Calculated properties

CsCdBr3 (P63/mmc), In substituting for Cd, 1 in 6 | r2SCAN | substitution energy 0.98 eV